PBEsol predicts that the (100) surface plane of rutile germanium dioxide in P4₂/mnm (8.9 Å film) has a surface energy γ of 1.05 J/m2.
LDA gives the (100) surface plane of D0a Cu₃Al (4.2 Å film) (remark: doubtful: it includes the strain energy of another functional's geometry) a surface energy γ of 1.71 J/m2.
PBE predicts that the (110) surface plane of cubic Fe (iron) in Fm3̄m (4.8 Å film) (remark: doubtful: it includes the strain energy of another functional's geometry) has a surface energy γ of 3.14 J/m2. Experiment gives Fe (phase not stated) a mean surface energy of 2 J/m² (solid, at elevated temperature).
LAK gives the (100) surface plane of tetragonal MgBi₂O₆ in P4₂/mnm (9.7 Å film) (remark: doubtful: it includes the strain energy of another functional's geometry) a surface energy γ of 1.18 J/m2.
PET-OMat-S (machine-learned potential) predicts that the (111) surface plane of cubic Cs₂TaCl₆ in Fm3̄m (12.3 Å film) has a surface energy γ of 0.05 J/m2.
PBE predicts that the (11-20) surface of AlBN2 in P3m1 (8.6 Å film) has a surface energy γ of 0.93 J/m2.
PBE gives the (100) surface plane of orthorhombic Ga₂AlSbAs₂ in Imm2 (8.3 Å film) (remark: doubtful: it includes the strain energy of another functional's geometry) a surface energy γ of 0.56 J/m2.
PBE predicts that the (10-10) surface of Ti3CN2 in P-3m1 (10.4 Å film) (remark: doubtful: it includes the strain energy of another functional's geometry) has a surface energy γ of 3.08 J/m2.
PET-OMat-S (machine-learned potential) predicts that the (010) surface plane of orthorhombic CoAgSn₂ in Pmn2₁ (13.8 Å film) has a surface energy γ of 0.52 J/m2.
r2SCAN gives the (010) surface plane of orthorhombic GeSiO₄ in Cmmm (6.1 Å film) a surface energy γ of 1.00 J/m2.
SevenNet-l3i5 (machine-learned potential) predicts that the (100) surface plane of orthorhombic NbTiO₄ in Cmmm (6.6 Å film) has a surface energy γ of 0.56 J/m2.
PET-OMat-S (machine-learned potential) gives the (001) surface plane of tetragonal KNa₂SbS₄ in I4̄2m (11.7 Å film) a surface energy γ of 0.14 J/m2.
vdW-DF-cx predicts that the (100) surface plane of orthorhombic CsCNO in Pnma (11.7 Å film) (remark: doubtful: it includes the strain energy of another functional's geometry) has a surface energy γ of 0.19 J/m2.
PBE+D3(BJ) gives the (112̄0) surface plane of trigonal Ga₂AlAs₃ in P3m1 (4.0 Å film) (remark: doubtful: it includes the strain energy of another functional's geometry) a surface energy γ of 0.72 J/m2.
PET-MAD-S 1.6+D3(BJ) (machine-learned potential) gives the (110) surface plane of zinc-blende indium phosphide (12.6 Å film) a surface energy γ of 0.85 J/m2. Measurements on it find a surface energy of 0.86 J/m² ((110) face, fracture surface energy).
LDA predicts that the (010) surface plane of monoclinic Al₄AsSb₃ in Cm (4.3 Å film) (remark: doubtful: it includes the strain energy of another functional's geometry) has a surface energy γ of 0.62 J/m2.
rev-vdW-DF2 predicts that the (112̄0) surface plane of trigonal CdZnS₂ in P3m1 (5.9 Å film) has a surface energy γ of 0.48 J/m2.
vdW-DF-cx gives the (100) surface plane of tetragonal LaAuAl₃ in I4mm (6.5 Å film) (remark: doubtful: it includes the strain energy of another functional's geometry) a surface energy γ of 1.56 J/m2.
PBE+D3(BJ) gives the (112̄0) surface plane of trigonal InGaPSb in P3m1 (6.4 Å film) (remark: doubtful: it includes the strain energy of another functional's geometry) a surface energy γ of 0.50 J/m2.
MACE-MPA-0 (machine-learned potential) gives the (11-20) surface of In2GaAs3 in P3m1 (4.3 Å film) a surface energy γ of 0.41 J/m2.
RPBE+D3 gives the (010) surface plane of orthorhombic GaAl₂PAs₂ in Imm2 (12.0 Å film) (remark: doubtful: it includes the strain energy of another functional's geometry) a surface energy γ of 0.92 J/m2.
MACE-MPA-0+D3(BJ) (machine-learned potential) gives the (110) surface of Mg4ZnO5 in I4/mmm (4.2 Å film) a surface energy γ of 1.12 J/m2.
PBEsol gives the (11-20) surface of Cd2NF in R-3m (3.5 Å film) a surface energy γ of 0.89 J/m2.
PBE+D3(BJ) gives the (010) surface of AgBi2S3Br in P21/m (10.0 Å film) (remark: doubtful: it includes the strain energy of another functional's geometry) a surface energy γ of 0.71 J/m2.
SCAN predicts that the (111) surface of Al2Ti in Fm-3m (17.8 Å film) (remark: doubtful: it includes the strain energy of another functional's geometry) has a surface energy γ of 1.39 J/m2.
PBE predicts that the (010) surface plane of orthorhombic TiSnO₄ in Cmmm (10.0 Å film) (remark: doubtful: it includes the strain energy of another functional's geometry) has a surface energy γ of 0.74 J/m2.
EAM (force field) gives the (100) surface of NiCu in C2/m (9.9 Å film) a surface energy γ of 1.86 J/m2.
LDA predicts that the (010) surface plane of orthorhombic CaSn in Cmcm (11.3 Å film) has a surface energy γ of 0.51 J/m2.
r2SCAN predicts that the (100) surface plane of orthorhombic La₃Sn₇ in Cmmm (9.1 Å film) has a surface energy γ of 0.75 J/m2.
PBEsol gives the (010) surface plane of orthorhombic CoNiGe₂ in Pmc2₁ (5.9 Å film) (remark: doubtful: it includes the strain energy of another functional's geometry) a surface energy γ of 2.02 J/m2.
r2SCAN+D3(BJ)-ATM gives the (112̄0) surface plane of trigonal GeSi₂C₂Sn in P3m1 (3.5 Å film) a surface energy γ of 0.90 J/m2.
PBE gives the (110) surface plane of tetragonal PbSn₄Te₅ in I4/mmm (12.9 Å film) a surface energy γ of 0.09 J/m2.